{"formula": "Ti2NiAs", "sg": "P2_1/m", "xc": "PBEsol", "remark": "without LO-TO splitting", "highest zone-center phonon frequency [cm-1]": 295}
{"formula": "CrRu2", "sg": "Pnma", "xc": "MACE-MPA-0 (machine-learned potential)", "remark": "without LO-TO splitting", "highest zone-center phonon frequency [cm-1]": 243}
{"formula": "Ag2CuInSe4", "sg": "I-42m", "xc": "PBEsol", "remark": "without LO-TO splitting", "highest zone-center phonon frequency [cm-1]": 237}
{"formula": "CuAl2Se4", "sg": "I-42m", "xc": "PET-OMat-S (machine-learned potential)", "remark": "without LO-TO splitting", "highest zone-center phonon frequency [cm-1]": 376}
{"formula": "HfTi2C2N", "sg": "P3m1", "xc": "PBEsol", "remark": "without LO-TO splitting", "highest zone-center phonon frequency [cm-1]": 683}
{"formula": "PdAu4Ag4", "sg": "I4/mmm", "xc": "PET-MAD-S 1.6 (machine-learned potential)", "remark": "without LO-TO splitting", "highest zone-center phonon frequency [cm-1]": 140}
{"formula": "BaTiPt", "sg": "P4/nmm", "xc": "PET-MAD-S 1.6 (machine-learned potential)", "remark": "without LO-TO splitting", "highest zone-center phonon frequency [cm-1]": 264}
{"formula": "ZnGa4Al5", "sg": "P2/m", "xc": "r2SCAN", "remark": "without LO-TO splitting", "highest zone-center phonon frequency [cm-1]": 253}
{"formula": "ordered Ba0.8Sr0.2Au", "sg": "P4/mmm", "xc": "PBEsol", "remark": "without LO-TO splitting", "highest zone-center phonon frequency [cm-1]": 125}
{"formula": "Ag6Al", "sg": "C2/m", "xc": "MACE-MPA-0 (machine-learned potential)", "remark": "without LO-TO splitting", "highest zone-center phonon frequency [cm-1]": 177}
{"formula": "ordered Cd0.8Zn0.2O", "sg": "R3m", "xc": "r2SCAN", "remark": "without LO-TO splitting", "highest zone-center phonon frequency [cm-1]": 551}
{"formula": "Ag3Al7", "sg": "C2/m", "xc": "PBEsol", "remark": "without LO-TO splitting", "highest zone-center phonon frequency [cm-1]": 330}
{"formula": "CsK2CdF5", "sg": "Immm", "xc": "PBEsol", "remark": "without LO-TO splitting", "highest zone-center phonon frequency [cm-1]": 443}
{"formula": "Ti5In2Bi", "sg": "I4/mmm", "xc": "PBEsol", "remark": "without LO-TO splitting", "highest zone-center phonon frequency [cm-1]": 245}
{"formula": "CoMoAs2", "sg": "P6_3/mmc", "xc": "MACE-MPA-0 (machine-learned potential)", "remark": "without LO-TO splitting", "highest zone-center phonon frequency [cm-1]": 239}
{"formula": "Ca2Mn2P2N", "sg": "C2/m", "xc": "PBEsol", "remark": "without LO-TO splitting", "highest zone-center phonon frequency [cm-1]": 830}
{"formula": "FeCo5Pd2", "sg": "P3m1", "xc": "EAM (force field)", "remark": "without LO-TO splitting", "highest zone-center phonon frequency [cm-1]": 310}
{"formula": "Zr5GaSn2", "sg": "I4/mcm", "xc": "SevenNet-l3i5 (machine-learned potential)", "remark": "without LO-TO splitting", "highest zone-center phonon frequency [cm-1]": 246}
{"formula": "ordered AlP0.8As0.2", "sg": "Cm", "xc": "PBEsol", "remark": "without LO-TO splitting", "highest zone-center phonon frequency [cm-1]": 435}
{"formula": "ZrPt2Si2", "sg": "P4/nmm", "xc": "PBEsol", "remark": "without LO-TO splitting", "highest zone-center phonon frequency [cm-1]": 459}
{"formula": "Al2SiS", "sg": "I-42d", "xc": "PET-OMat-S (machine-learned potential)", "remark": "without LO-TO splitting", "highest zone-center phonon frequency [cm-1]": 465}
{"formula": "RaMnSbF", "sg": "P4/nmm", "xc": "PBEsol", "remark": "not the ground state; without LO-TO splitting", "highest zone-center phonon frequency [cm-1]": 225}
{"formula": "HfNbPd", "sg": "P4/nmm", "xc": "PBEsol", "remark": "without LO-TO splitting", "highest zone-center phonon frequency [cm-1]": 225}
{"formula": "CuSnBiTe3", "sg": "P21/m", "xc": "PET-OMAD-S (machine-learned potential)", "remark": "without LO-TO splitting", "highest zone-center phonon frequency [cm-1]": 198}
{"formula": "NbMo", "sg": "Fd-3m", "xc": "PBEsol", "remark": "without LO-TO splitting", "highest zone-center phonon frequency [cm-1]": 259}
{"formula": "Ni4Al", "sg": "I4/m", "xc": "PBEsol", "remark": "without LO-TO splitting", "highest zone-center phonon frequency [cm-1]": 335}
{"formula": "Rb2PdO2", "sg": "Immm", "xc": "PBEsol", "remark": "without LO-TO splitting", "highest zone-center phonon frequency [cm-1]": 502}
{"formula": "TiPdSi", "sg": "P-62m", "xc": "PBEsol", "remark": "without LO-TO splitting", "highest zone-center phonon frequency [cm-1]": 376}
{"formula": "Nb5Ru3", "sg": "P4/mmm", "xc": "PBEsol", "remark": "without LO-TO splitting", "highest zone-center phonon frequency [cm-1]": 234}
{"formula": "Nb6Mo", "sg": "C2/m", "xc": "PET-OMAD-S (machine-learned potential)", "remark": "without LO-TO splitting", "highest zone-center phonon frequency [cm-1]": 212}
{"formula": "Hf2TiN2", "sg": "C2/m", "xc": "PET-OMat-S (machine-learned potential)", "remark": "without LO-TO splitting", "highest zone-center phonon frequency [cm-1]": 582}
{"formula": "Cr3CN", "sg": "Cmcm", "xc": "PET-OMat-S (machine-learned potential)", "remark": "without LO-TO splitting", "highest zone-center phonon frequency [cm-1]": 647}